Zr2TiSn2Se10 (space group C2/m), atomically thin sheet, 2 layers; HSE06+D3; CBM depth below vacuum 5.3 eV
Mn4VFeAl2 (space group P4/mmm); mBEEF (remark: doubtful); density of states within about 0.4 eV of the Fermi energy 0.586 states/eV per atom; spin polarisation in the vicinity of the Fermi level -4.65 %; maximum local spin moment 2.797 μB
Pb2CdSe2Te (space group P-3m1); GGA-PBEsol; bulk modulus 56 GPa
BaMnWO6 (space group P312), neutral Ba self-interstitial (Ba_i), 27-atom cell; HSE; largest displacement magnitude among host-lattice atoms 2.813 angstrom
Bi2SSeI2, Br substituting for I (BrI) (site 2 of 2) in a sheet, 1 in 12; BLYP (remark: doubtful: it includes the strain energy of another functional's geometry); substitutional energy -0.4 eV
HfSnSe2Te2 (space group C2/m), (100)-oriented surface, 12.4 Å film; WC; work function Φ 5.5 eV
Zn2SeTe (space group P3m1), neutral Zn vacancy defect (VZn) (site 4 of 8), 48-atom cell, from the pure elements; GGA-PBEsol; E_f 3.0 eV
CaSn4O9 (space group C2); r²SCAN; mean atomic volume 15 Å³ per atom
Ta4W3Mo (space group Pmmm), Pb substituting for Ta (next to 4 Mo and 4 W), 1 in 16; GGA-PBEsol; density of states within about 0.4 eV of the Fermi energy 0.728 states/eV per atom
Sr2As (space group I4/mmm), neutral Sr vacancy defect (VSr) (8-fold site), 30-atom cell, As-rich; PET-OMat-S (machine-learned potential); E_f -1.6 eV
Nb6Mn5Ru (space group Immm), (001)-oriented surface, 6.5 Å film; MS-B86bl; magnetic moment per atom 0.4 μB/atom
Ga4TeSe3 (space group Pmn21), Bi substituting for Te (BiTe), 1 in 4; r2SCAN+D3(BJ); lattice constant a 3.795 angstrom; lattice parameter b 16.58 angstrom; c-axis lattice parameter 6.678 angstrom; mean dopant-site bond length (CN = 3) 2.721 angstrom; relative change in volume per atom -0.201 %
VTaO4 (space group I-4m2), neutral vanadium vacancy defect (Va_V), 30-atom cell, from the pure elements; r2SCAN+D3(BJ) (remark: doubtful: it includes the strain energy of another functional's geometry); E_f 3.4 eV
Ta5GaB2 (space group Fmmm), N substituting for B (NB), 1 in 8; GGA-PBEsol; substitutional energy 0.4 eV
MnSbO4 (space group P2/c); HSE; magnetic moment per atom 0.7 μB/atom
Cs2PbCl2Br2 (space group I4/mmm), (100)-oriented surface, 14.0 Å film; HISS; calculated direct band gap 3.891 eV
Hf2ZrTi3N6 (space group Cm), Bi substituting for Ti (site 3 of 3), 11.1% Bi; HSE (remark: doubtful: the cells may differ in a second way, such as a distortion that only some of them made, so their differences needn't come from the stated change); density of states within about 0.4 eV of the Fermi energy 0.211 states/eV per atom
Pt2NiGe4 (space group R-3m), (11-20)-oriented surface, 5.9 Å film; r²SCAN; mean NN distance 2.407 angstrom; vertical distance between the film's topmost and bottommost nuclei 4.383 angstrom; shortest interatomic distance 2.325 angstrom
RbSb (space group P212121), (100)-oriented surface, 10.8 Å film; HISS (remark: doubtful: it includes the strain energy of another functional's geometry); surface energy 0.4 J/m^2
Ca5ZnO6 (space group C2/m); SevenNet-0 (machine-learned potential); enthalpy of formation -2.7 eV atom⁻¹
Ba4LaSn3O12 (space group Im-3m), neutral O vacancy defect (VO) (next to 1 Sn), 40-atom cell, from the pure elements; r²SCAN (remark: doubtful: it includes the strain energy of another functional's geometry); E_f 0.3 eV
Mg2Y (space group I41/amd), (001) surface, 6.9 Å film; mBEEF (remark: doubtful: it includes the strain energy of another functional's geometry); surface energy 0.8 J/m^2
FrRbCu2Te2 (space group Cm), (010)-oriented surface, 4.3 Å film; HSE; calculated Eg 2.4 eV
IrAu8 (space group I4/mmm), (110)-oriented surface, 6.1 Å film; r²SCAN; work function Φ 5.1 eV